{"formula": "Al(CH3CH(CH2)CH3)2(EtCp) adsorbed on Al-terminated NiAl(100)", "xc": "detailed balance with unit sticking on rev-vdW-DF2", "remark": "this method missed its lab check on binding energies; a bond is so stretched that an adsorbate may be little more than its pieces; an adsorbate's ring lies on the surface, and has nearly left its metal; some starts fell apart, so it may be short-lived", "lg(k_des/s⁻¹) at T = 200 °C": -10.7, "lg(k_des/s⁻¹) at T = 300 °C": -5.2, "lg(k_des/s⁻¹) at T = 400 °C": -1.3}
{"formula": "CH3CH(CH3)CH3 adspecies on the Al termination of Ni2Al3(10-11)", "xc": "detailed balance with unit sticking on optB88-vdW//rev-vdW-DF2", "remark": "the same calculation in rev-vdW-DF2 missed its lab check on binding energies", "lg(k_des/s⁻¹) at T = 200 °C": 10.5, "lg(k_des/s⁻¹) at T = 300 °C": 11.2, "lg(k_des/s⁻¹) at T = 400 °C": 11.7}
{"formula": "Al(C2H5)2I adsorbed on Al/Cu-terminated η2-CuAl(001) (axes b < c < a)", "xc": "detailed balance with unit sticking on r²SCAN+rVV10//rev-vdW-DF2", "remark": "the same calculation in rev-vdW-DF2 missed its lab check on binding energies", "lg(k_des/s⁻¹) at T = 200 °C": -3.3, "lg(k_des/s⁻¹) at T = 300 °C": 0.4, "lg(k_des/s⁻¹) at T = 400 °C": 2.9}
{"formula": "HBr* on Si-terminated HfSi(210) (cell axes b < c < a)", "xc": "detailed balance with unit sticking on optB88-vdW//rev-vdW-DF2", "remark": "the same calculation in rev-vdW-DF2 missed its lab check on binding energies", "lg(k_des/s⁻¹) at T = 200 °C": 8.6, "lg(k_des/s⁻¹) at T = 300 °C": 9.6, "lg(k_des/s⁻¹) at T = 400 °C": 10.3}
{"formula": "AlH2I adsorbed on Al-terminated D023-ZrAl3(110)", "xc": "detailed balance with unit sticking on rev-vdW-DF2", "remark": "this method missed its lab check on binding energies", "lg(k_des/s⁻¹) at T = 200 °C": -6.5, "lg(k_des/s⁻¹) at T = 300 °C": -2.4, "lg(k_des/s⁻¹) at T = 400 °C": 0.5}
{"formula": "CH3I* on Al/Cu-terminated θ-CuAl2(101)", "xc": "detailed balance with unit sticking on optB88-vdW//rev-vdW-DF2", "remark": "the same calculation in rev-vdW-DF2 missed its lab check on binding energies", "lg(k_des/s⁻¹) at T = 200 °C": 10.2, "lg(k_des/s⁻¹) at T = 300 °C": 10.9, "lg(k_des/s⁻¹) at T = 400 °C": 11.4}
{"formula": "cyclo-CH(CH2CH3)CH2CH2CH2CH2 adsorbed on Ir(100)", "xc": "detailed balance with unit sticking on r²SCAN+rVV10//rev-vdW-DF2", "remark": "the same calculation in rev-vdW-DF2 missed its lab check on binding energies", "lg(k_des/s⁻¹) at T = 200 °C": 4.4, "lg(k_des/s⁻¹) at T = 300 °C": 6.6, "lg(k_des/s⁻¹) at T = 400 °C": 8.1}
{"formula": "cyclo[CH(SiI3)CHCHCHCH] adsorbed on Mo/Si-terminated tetragonal MoSi2(110)", "xc": "detailed balance with unit sticking on rev-vdW-DF2", "remark": "this method missed its lab check on binding energies; some starts fell apart, so it may be short-lived", "lg(k_des/s⁻¹) at T = 200 °C": -12.9, "lg(k_des/s⁻¹) at T = 300 °C": -7.5, "lg(k_des/s⁻¹) at T = 400 °C": -3.7}
{"formula": "N,N'-dimethylacetamidinate complex Al(Me-amd)(CH3)2 adsorbed on Ru(10-11)", "case": "Me-amd: N,N'-dimethylacetamidinate", "xc": "detailed balance with unit sticking on optB88-vdW//rev-vdW-DF2", "remark": "the same calculation in rev-vdW-DF2 missed its lab check on binding energies; some starts fell apart, so it may be short-lived", "lg(k_des/s⁻¹) at T = 200 °C": -9.0, "lg(k_des/s⁻¹) at T = 400 °C": 0.3}
{"formula": "Ru(CO)5 adsorbed on Al/Ru-terminated RuAl(110)", "xc": "detailed balance with unit sticking on optB88-vdW//rev-vdW-DF2", "remark": "the same calculation in rev-vdW-DF2 missed its lab check on binding energies; a pose with a barely broken bond is lower; some starts fell apart, so it may be short-lived", "lg(k_des/s⁻¹) at T = 200 °C": -23.4, "lg(k_des/s⁻¹) at T = 300 °C": -16.0, "lg(k_des/s⁻¹) at T = 400 °C": -10.8}
{"formula": "HCN adsorbate on Pt(111)", "xc": "detailed balance with unit sticking on rev-vdW-DF2", "remark": "this method missed its lab check on binding energies", "lg(k_des/s⁻¹) at T = 200 °C": 5.1, "lg(k_des/s⁻¹) at T = 300 °C": 7.1, "lg(k_des/s⁻¹) at T = 400 °C": 8.4}
{"formula": "BF3 adsorbate on Rh(100)", "xc": "detailed balance with unit sticking on r²SCAN+rVV10//rev-vdW-DF2", "remark": "the same calculation in rev-vdW-DF2 missed its lab check on binding energies", "lg(k_des/s⁻¹) at T = 200 °C": 11.5, "lg(k_des/s⁻¹) at T = 300 °C": 11.9, "lg(k_des/s⁻¹) at T = 400 °C": 12.2}